DFT results

Co(i)⁰ in NiCo3Si8 (space group No. 139) (cell size N_atoms = 24) was studied in DFT-PBEsol, where its greatest distance moved by any host atom equals 0.108 angstrom.
Within DFT-PBE, Va(Te)⁰ in paratellurite (TeO2) (cell size N_atoms = 24) (remark: doubtful) is found to have a greatest distance moved by any host atom of 1.127 angstrom.
H(i)⁰ in α-Ti (space group No. 194) (cell size N_atoms = 36) was studied in DFT-PBE, where its greatest distance moved by any host atom equals 0.041 angstrom.
Ba(i)⁰ in matlockite-type BaFCl (cell size N_atoms = 24) was studied in DFT-PBE (remark: doubtful: the result may have an error that comes from the set-up or the analysis), where its greatest distance moved by any host atom equals 2.444 angstrom.
Within DFT (r2SCAN), a neutral O vacancy (2-fold site) in HfSnSiGeO8 (space group I-4m2) (24-atom cell) is found to have a greatest distance moved by any host atom of 0.271 angstrom.
Within DFT-PBEsol, O(i)⁰ in InPt5P (space group No. 123) (cell size N_atoms = 28) is found to have a greatest distance moved by any host atom of 0.535 angstrom.
H(i)⁰ in PdPtSe4 (space group No. 10) (cell size N_atoms = 24) was studied in rVV10, where its greatest distance moved by any host atom equals 0.444 angstrom.
Ge(i)⁰ in GeBi4Te7 (space group No. 164) (cell size N_atoms = 36) was studied in rev-vdW-DF2, where its greatest distance moved by any host atom equals 0.379 angstrom.